Simulation summary

r2SCAN+rVV10 run on clean (110) surface of GaAs, surface Ga atom (bonded to 3 As, and to N of the adsorbate; 0.2 Å below the adsorbate-free surface's top heavy atom) beside intact adsorbed HfCp(NMe2)3, surface coverage 0.74 nm⁻² finished: minimum bond distance r_min(Ga–As) = 2.44 Å, largest bonded Ga–As distance = 2.52 Å, interatomic distance of the Ga-N bond (substrate to adsorbate) = 2.05 Å
HSE06 run on amorphous Al2O3 on amorphous In3GaZn2O8, In atom (bonded to 5 O at 2.07 to 2.44 Å; 5.2 Å from the defect's centre; 0.6 Å into the amorphous Al2O3 from the interface) at an O vacancy with added H (charge +3; 0.9 Å into the amorphous In3GaZn2O8 from the interface) in a stack (remark: one small model of the interface; includes a wider rearrangement of the stack; atoms move off their sites; the passivant doesn't stay bonded at the defect) finished: In IAO charge (ground state) = 1.33 e
r2SCAN run on Mn diffusion along the coincidence interface of Cu(111) with C-terminated 3C-SiC(-1-1-1), lattices matched 13:9 by surface cells, in-plane rotation 13.9°, SiC lattice strained to fit by -1.4% and -1.4% (remark: this method missed its lab check; an idealized interface) finished: E_seg relative to the most stable bulk Cu site (negative = bound) = -0.72 eV
r2SCAN molecular dynamics run on hydroxylated α-Al2O3(0001) with 15.3 bridging OH per nm², recoil ejection of Al from the surface, kick along the outward normal to the Al atom, which has 6 Al-O bonds to the surface and lies 1.76 Å below the highest atom, 1.37 nm² cell at 0 K, one trajectory after a recoil of 8.111 eV, the departing fragment being the kicked atoms with any ligands that hung on them, less any that have broken away (remark: may be off, as the trajectory didn't conserve energy well) finished: upward displacement of the departing fragment at t = 144.17 fs = 3.52 Å, upward displacement of the departing fragment at t = 160.67 fs = 4.02 Å, upward displacement of the departing fragment at t = 230.69 fs = 4.52 Å, upward displacement of the departing fragment at t = 259.24 fs = 5.01 Å
r2SCAN+rVV10 run on adsorbate-free GaSb(110), reaction N (adatom) + Sb (top layer) → N (top layer) + Sb (adatom) (incorporation of an adatom), surface supercell of 1.58 nm² finished: Bader charge of the N adatom = -1.50 e
r2SCAN ΔSCF on r2SCAN+rVV10 geometries run on pristine β-Ga2O3(010), F atom (bonded to Ga of the surface) of reacted hexafluorobutadiene (split into F (on Ga) and C4F5 (on Ga and O)), surface coverage 0.73 nm⁻² (remark: not checked against measurements; the surface is metastable, as it has a lower form; other products may be lower) finished: ΔEB(F 1s) relative to gas-phase C4F6, F bonded to C at 1.31 Å = -4.90 eV, initial-state part of the F 1s shift (relative to F bonded to C in gaseous C4F6, F-C 1.31 Å) = -3.20 eV, final-state (screening) part of the F 1s shift (relative to F bonded to C in gaseous C4F6, F-C 1.31 Å) = -1.70 eV
DD-r2SCAN run on zirconium silicate (space group I41/amd, #141), point defect N_O, spin magnetic moments of 0 and 1 μB in charge states +5 and +4, respectively, metastable in charge state +4 (remark: it has rearranged away from the named sites; the same atoms are lower as another defect; a lower electronic state was found; an unsure charge correction; one vibration describes it poorly; such barriers missed their lab check, and real ones can be far lower) finished: classical barrier for hole capture at charge state +4 (configuration-coordinate diagram) = 0.77 eV
r2SCAN+rVV10//rev-vdW-DF2 run on reaction NiCp(NO)* → Ni(cyclo[CCHCHCHCH])(NO)* + H* on Si-terminated NiSi2(111) precovered with 15.6 Ni per nm², A = 1.15 nm² (remark: the same calculation in rev-vdW-DF2 missed its lab check on clean surfaces' barriers) finished: forward activation barrier from the adsorbed reactant = 0.69 eV, ETS − E(gas-phase reactant) = -2.33 eV
HSE06 on r2SCAN geometries run on amorphous InGaZnO4, O atom (bonded to 2 In and 1 Ga; 3.88 Å from the defect) at an O vacancy holding one H (charge -1; as H on metal; the missing O was bonded to 2 In, 1 Ga and 1 Zn; nearest metals In at 1.8 Å, Zn at 1.9 Å, Ga at 2.3 Å, In at 2.6 Å and Zn at 3.0 Å) (remark: such values missed their lab check; a learned potential made the glass; it may ionize in a larger cell; metals trap two of the electrons, and in HSE06 such forms are almost never as stable as charge +1) finished: ¹⁷O quadrupole coupling C_Q (eQV_zz/h) = 5.53 MHz
optB88-vdW//rev-vdW-DF2 run on reaction RuO(cymene)* → RuO* + cymene* on Ru(10-11), cymene: p-cymene (remark: this method puts whole depositions too far uphill; an adsorbate's ring lies on the surface, and has nearly left its metal) finished: surface reaction energy ΔE, each adsorbate in its own cell = -0.38 eV
G0W0 from r2SCAN + r2SCAN relaxation energies run on rhombohedral BaTiO3 (space group R3m), Rh on Ba's site (remark: less sure for a partly filled d or f shell; a charge may not be stable; the host's gap is unsure; a doubtful quasiparticle; not converged with the cell's size; not checked against measurements) finished: (0/-) thermodynamic transition level above the valence band edge = 2.85 eV
HSE06 on r2SCAN geometries run on excess Mo atom in non-crystalline Al2SiO5, charge state q = +1, electron chemical potential at midgap, average over the cells' most stable sites (remark: not checked against measurements; a learned potential made the glass) finished: solution energy relative to a free Mo atom = -2.15 eV
harmonic transition-state theory on r2SCAN+rVV10//rev-vdW-DF2 run on CH3CH2I* dissociation to CH2CH2I* + H* on F/Mo(110) with 10.7 F atoms/nm², A = 1.12 nm² (remark: the same calculation in rev-vdW-DF2 missed its lab check on clean surfaces' barriers; the layer has a lower arrangement that the search missed; the barrier may be too high, as the path starts above the reactants' lowest state; the layer rearranges into a higher form than its reference, and a lower one may exist; any barrier to entering the layer is left out) finished: log10(reaction probability per collision from the gas) at 300 °C, site blocking by the layer ignored = -2.2
r2SCAN run on amorphous gallium-zinc oxide (1:1 Ga:Zn), Zn atom (bonded to 4 O; 2.49 Å from the defect) (the lower in coupling of 2 such) at interstitial H (charge +1; as a hydroxyl; nearest metals Zn at 2.4 Å, Zn at 2.5 Å, Zn at 2.5 Å, Ga at 3.0 Å and Zn at 3.0 Å) (remark: such values missed their lab check; a learned potential made the glass) finished: ⁶⁷Zn NQCC (C_Q) = -18.3 MHz, quadrupolar asymmetry parameter ηQ = 0.30
r2SCAN run on amorphous gallium-zinc oxide (2:1 Ga:Zn), Ga atom (bonded to 4 O; 3.74 Å from the defect) at an O vacancy with one H 2.3 Å away (charge -1; as H on metal; the missing O was bonded to 2 Ga and 1 Zn; the metals nearest to the vacant site are Zn at 1.2 Å, Ga at 1.7 Å, Ga at 2.5 Å, Ga at 3.0 Å and Ga at 3.1 Å) (remark: such values missed their lab check; a learned potential made the glass; metals trap two of the electrons) finished: ⁷¹Ga C_Q = -6.8 MHz, quadrupolar asymmetry parameter ηQ = 0.59
optB86b-vdW on r2SCAN geometries run on molybdenum phosphide (space group P-6m2, #187), Zr in solid solution, Δμi ≤ 0 and vacancy E_f ≥ 0 as the only bounds on the rich limits, no limits from other compounds (remark: the same calculation in r2SCAN missed its lab check; this route is in doubt) finished: activation energy for Mo-vacancy-mediated diffusion at equilibrium under Mo-rich conditions, referenced to the most stable site = 6.18 eV, P-rich equilibrium activation enthalpy of diffusion via V_Mo, with its most stable site as the zero of energy = 4.81 eV
r2SCAN molecular dynamics run on initially bare Cu(111), then modified (added Br: 6.1 per nm²), recoil ejection of CuBr from the surface, kick along the outward normal to the group CuBr as a whole with ligands that it shared with its neighbours, which has 9 Cu-Cu and 2 Br-Cu bonds to the surface and whose Cu lies 2.03 Å below the highest atom, 0.66 nm² cell at 0 K, one trajectory after a recoil of 6.232 eV finished: increase in potential energy at t = 20.69 fs = 0.67 eV, increase in potential energy at t = 36.86 fs = 1.28 eV, increase in potential energy at t = 59.95 fs = 2.00 eV, increase in potential energy at t = 81.25 fs = 2.70 eV, increase in potential energy at t = 106.4 fs = 3.31 eV, increase in potential energy at t = 131.56 fs = 3.64 eV
optB86b-vdW run on 6L WS2 stack with AbA BcB AbA CaC AbA BcB stacking, stacking written from the bottom layer up, anion sites capitalized (remark: not checked against measurements; this method probably binds layers somewhat too strongly) finished: interlayer binding energy Eb per interface = 25.14 meV/Å^2
r2SCAN+rVV10 run on α-cristobalite SiO2(101) surface with 4.9 single silanol groups per nm², band of the bend of OH bonded to Si (mixed with the Si-O stretch of OH bonded to Si; motion of the slab's own bonds; the higher in wavenumber of 2 such; one mode per cell) at the reacting site before the step O-HfCl3* + O → O-HfOCl2* + Cl (earlier: HfCl4 binds at O-H and loses Cl as HCl), simulation cell of 1.6 nm² (remark: such values missed their lab check in r2SCAN+rVV10) finished: vibrational frequency in the harmonic approximation = 972 cm-1
r2SCAN run on amorphous In-Ga-Zn oxide (In:Ga:Zn = 10:1:1), O atom (of a hydroxyl; neighbours Zn at 1.99 Å (which has 5 O), In at 2.25 Å (6 O), In at 2.33 Å (5 O); H at 0.988 Å; 0.99 Å from the defect) at interstitial H (charge +1; as a hydroxyl; nearest metals Zn at 2.5 Å, In at 2.8 Å, In at 2.9 Å, In at 2.9 Å and In at 3.0 Å) (remark: such values missed their lab check; a learned potential made the glass) finished: ¹⁷O quadrupole coupling C_Q (eQV_zz/h) = -5.94 MHz, quadrupolar asymmetry parameter ηQ = 0.10
HSE06 run on N_O defect near the interface between amorphous HfO2 and the amorphous In3GaZn2O8 beneath it, a-HfO2 side, 0.5 Å from interface 1, local coordination 2 Hf + 1 In + 1 Zn (remark: one site in one model; shallow levels aren't counted; includes a wider rearrangement of the stack; a more oxidized form may be more stable) finished: stable charge state at the a-In3GaZn2O8 VBM = 5 e, defect charge state with the Fermi level at the conduction band edge of amorphous In3GaZn2O8 = -1 e
HSE06-D3(BJ)//r2SCAN+rVV10 run on CoCl2(s) (space group R-3m), etch reaction CoCl2(s) + 2 N2H4(g) → CoCl2(N2H4)2(g) (remark: only r2SCAN+rVV10 has a lab check's verdict; another spin state is close in energy) finished: overall reaction energy, normalized per atom removed = -0.15 eV
RPBE//r2SCAN+rVV10 run on OH/H-terminated GaN(10-10) (OH on every top Ga, H on every top N) with 4.1 HCl nm⁻² adsorbed, reaction HCl(g) → HCl(surface, split or whole), cell area 0.99 nm² (remark: not checked against measurements; a rebuilt layer, which a real surface needn't reach) finished: avg. reaction energy, zero to current coverage = -0.67 eV, average reaction energy from 2.0 per nm² to this coverage = -0.75 eV
ωB97X-D3(BJ) run on intermediate in the gas-phase protonolysis reaction PtF6 + HI → PtF5I + HF, triplet, whose only reacting bonds are the old Pt-F and the new H-F finished: S − S(separated reactants) at 298 K and 1 bar = -102.8 J/(mol K), F–I bond length for the shorter additional bond between the two reactants = 2.44 Å, F-I Mayer bond index for the shorter of the additional bonds between the reactant fragments = 0.31, F–I bond length for the longer additional bond between the two reactants = 2.46 Å, Mayer bond order of the longer additional F-I bond between the two reactants = 0.29, bond length d_F–H of the additional bond between the two reacting species = 1.62 Å
r2SCAN+rVV10 run on wurtzite AlN with Zn on 12.5% of the cation sites and Sn on 12.5% of the cation sites, stress-free, one quasi-random Al36Zn6Sn6N48 cell, lowest unconstrained path found for polarization reversal in 48 formula units finished: transition-state volume per cation = 22.59 Å^3, transition-state c/a ratio = 1.616, theoretical band-gap energy (at the transition state) = 1.6 eV
r2SCAN run on amorphous gallium-zinc oxide (1:5 Ga:Zn), O atom (bonded to 1 Ga and 2 Zn; to 1 Ga and 3 Zn without the defect; 2.85 Å from the defect) at an O vacancy holding two H (charge 0; as two H on metals; the missing O was bonded to 1 Ga and 3 Zn; nearest metals Ga at 1.8 Å, Zn at 2.0 Å, Zn at 2.7 Å, Zn at 2.8 Å and Zn at 3.1 Å) (remark: such values missed their lab check; a learned potential made the glass) finished: ¹⁷O quadrupole coupling C_Q (eQV_zz/h) = 2.89 MHz, quadrupolar asymmetry parameter ηQ = 0.30
binary-encounter-Bethe (BEB) theory on G0W0 levels//ωB97X-D3(BJ) run on gaseous SbH2(SMe), name: dihydrido(methanethiolato)antimony (remark: not checked against measurements) finished: total electron-impact ionization cross section at 10 eV = 0.259 Å², total electron-impact ionization cross section at 12 eV = 1.31 Å², total electron-impact ionization cross section at 15 eV = 3.32 Å², total electron-impact ionization cross section at 20 eV = 6.58 Å², total electron-impact ionization cross section at 30 eV = 10.6 Å², total electron-impact ionization cross section at 50 eV = 13.0 Å²
r2SCAN+rVV10 run on Eu-doped m-Hf0.5Zr0.5O2 (P21/c), 12.5 cat% Eu, with 3.12% compensating O vacancies, 0 GPa, Hf14Zr14Eu4O62 quasirandom supercell, single configuration (remark: not checked against measurements; 4f levels left out) finished: theoretical band-gap energy (counting any defect levels) = 4.1 eV
r2SCAN run on antipolar Pbca-Hf0.5Zr0.5O2 with 6.25% of the host cations replaced by barium and 12.5% by niobium, 0 GPa, Hf13Zr13Nb4Ba2O64 quasirandom supercell, single configuration (remark: not checked against measurements) finished: theoretical band-gap energy (counting any defect levels) = 2.8 eV
HSE06 on r2SCAN geometries run on a-In–Ga–Zn–O with cation ratio In:Ga:Zn = 1:4:1, O atom (bonded to 3 Ga; 3.23 Å from the defect) at interstitial H (charge +1; as a hydroxyl; nearest metals Ga at 2.3 Å, Ga at 2.6 Å, In at 2.7 Å, Zn at 3.0 Å and Ga at 3.2 Å) (remark: such values missed their lab check; a learned potential made the glass) finished: ¹⁷O quadrupole coupling C_Q (eQV_zz/h) = 7.34 MHz
LAK on r2SCAN geometries run on GaP:Si (F-43m, N_Si = 3.9×10²⁰ cm⁻³, 1.56% of P sites), without spin-orbit coupling, periodic arrangement of neutral dopant atoms, undoped bulk r2SCAN cell dimensions (remark: the same calculation in HSE06 missed its lab check) finished: theoretical ΔEg (undoped host, same hole density, jellium background) = 0.011 eV, Drude effective mass of the pure host with as many valence-band holes on a homogeneous negative background = 0.474 m_0, bare plasma frequency ωp of the pristine host at equal hole density in a uniform neutralising background = 1.06 eV
r2SCAN run on HfC (space group Fm-3m), In migration by the vacancy mechanism, on C's site, paired with a vacancy of C (remark: this method missed its lab check) finished: diffusion activation energy at constant vacancy concentration = 3.63 eV